First-principles data

We ran r²SCAN on a neutral Co-site vacancy (V_Co) (next to 8 Co and 4 Nb) in TaNbCo5Ni (P4/mmm, #123) (simulation box of 32 atoms) and found that its degree of spin polarisation around E_F is -59.96 % and its largest local magnetic moment (spin contribution) is 0.907 μB. We ran GGA-PBEsol on a neutral Li vacancy (site 4 of 6) in Li14MnCuO9 (P3) (25-atom cell) (remark: doubtful) and found that its degree of spin polarisation around E_F is 33.14 % and its total spin magnetic moment of the cell is 3.023 μB. We ran r²SCAN+D3(BJ)-ATM on a Ti dopant on a vanadium site (Ti_V) (site 4 of 4) in Ba8V7O22 (R-3m, #166) (1 of 7 replaced) and found that its degree of spin polarisation around E_F is 96.83 %, its total spin magnetic moment of the cell is 6 μB and its largest local magnetic moment (spin contribution) is 1.781 μB. We ran GGA-PBEsol on a Mo dopant on a Zr site (Mo_Zr) in Ba2ScZrO6 (Fm-3m, #225) (1 of 4 replaced) and found that its degree of spin polarisation around E_F is -8.35 %, its total spin magnetic moment of the cell is 0.794 μB and its largest local magnetic moment (spin contribution) is 0.061 μB. We ran r²SCAN on Rb2VCl5Br (I4mm, #107) and found that its degree of spin polarisation around E_F is 99.29 %. When a neutral Zn-site vacancy (V_Zn) in Zr3Co2Zn (P4/mmm, #123) (simulation box of 24 atoms) is calculated with r²SCAN+rVV10, the degree of spin polarisation around E_F is 40.19 % and the largest local magnetic moment (spin contribution) is 1.566 μB. When a neutral La-site vacancy (V_La) in LaNi4Au (P-6m2, #187) (simulation box of 36 atoms) is calculated with optB88-vdW, the degree of spin polarisation around E_F is -26.76 %, the total spin magnetic moment of the cell is 5.995 μB and the largest local magnetic moment (spin contribution) is 0.332 μB. We ran HISS on a neutral Gd vacancy in GdH3 (P-3c1) (24-atom cell) (remark: doubtful) and found that its degree of spin polarisation around E_F is 39.95 %. When Mn4Co3Ni(100) (I4/mmm, #139) (6.0 Å thick film) is calculated with GGA-PBEsol (remark: doubtful), the degree of spin polarisation around E_F is 22.78 %. When a neutral Sr-site vacancy (V_Sr) (site 2 of 3) in Sr3Mn2FeO9 (P3m1, #156) (simulation box of 45 atoms) is calculated with r²SCAN, the degree of spin polarisation around E_F is 26.06 %, the total spin magnetic moment of the cell is 10.01 μB and the largest local magnetic moment (spin contribution) is 2.690 μB. When a Co dopant on a Ni site (Co_Ni) in nickel aluminum oxide spinel (12.5% Co-doped) is calculated with GAM, the degree of spin polarisation around E_F is -100 %, the total spin magnetic moment of the cell is 17 μB and the largest local magnetic moment (spin contribution) is 2.601 μB. We ran r²SCAN on MnNiSn(110) (F-43m, #216) (4.1 Å thick film) (remark: doubtful) and found that its degree of spin polarisation around E_F is -30.14 %. When Ti3Ag2Al (P4/mmm, #123) is calculated with r²SCAN, the degree of spin polarisation around E_F is 11.05 % and the largest local magnetic moment (spin contribution) is 0.913 μB. We ran DFT-LDA on TiCl3 (C2/c) (remark: doubtful: the average over energy may be far from the value at the Fermi level itself, and can even change the other way) and found that its degree of spin polarisation around E_F is 70.62 %. We ran MS-B86bl on a neutral Co-on-Ni antisite (site 1 of 4) in Co3Ni4Al7 (Pm) (28-atom cell) and found that its degree of spin polarisation around E_F is 12.01 %, its total spin magnetic moment of the cell is 5.637 μB and its largest local magnetic moment (spin contribution) is 0.924 μB. We ran GGA-PBEsol on a Mg dopant on a Si site (Mg_Si) in Heusler MnCo2Si (Fm-3m, #225) (1 of 8 replaced) (remark: doubtful: the average over energy may be far from the value at the Fermi level itself, and can even change the other way) and found that its degree of spin polarisation around E_F is 69.77 %. We ran r²SCAN+rVV10 on LiTl2TiCl6 (R-3, #148) and found that its degree of spin polarisation around E_F is 100 % and its largest local magnetic moment (spin contribution) is 0.879 μB. When TiBr2Cl (Ama2, #40) is calculated with rVV10 (remark: doubtful), the degree of spin polarisation around E_F is 23.06 %. We ran r²SCAN on CrIr3(111) (Pm-3m, #221) (4.4 Å thick film) (remark: doubtful) and found that its degree of spin polarisation around E_F is 28.05 %. We ran r²SCAN+rVV10 on VSnS4(110) (Imma, #74) (9.8 Å thick film) (remark: doubtful) and found that its degree of spin polarisation around E_F is 42.79 %. We ran HSE on a Gd dopant on a La site (Gd_La) in LaCoC (P4_2/mmc, #131) (1 of 8 replaced) and found that its degree of spin polarisation around E_F is -1.54 % and its largest local magnetic moment (spin contribution) is 6.971 μB. When a Zr dopant on a U site (Zr_U) in UNi2Al3 (Cmmm, #65) (1 of 6 replaced) is calculated with SOGGA11, the degree of spin polarisation around E_F is 8.44 % and the total spin magnetic moment of the cell is 1.553 μB. We ran r²SCAN on a Ni dopant on a Co site (Ni_Co) (8-fold site) in Co4Ga3Ge (P4/mmm, #123) (1 of 16 replaced) (remark: doubtful: the average over energy may be far from the value at the Fermi level itself, and can even change the other way) and found that its degree of spin polarisation around E_F is 17.03 %. We ran HISS on dicobalt germanide(100) (Pnma, #62) (4.9 Å thick film) (remark: doubtful) and found that its degree of spin polarisation around E_F is 17.21 %.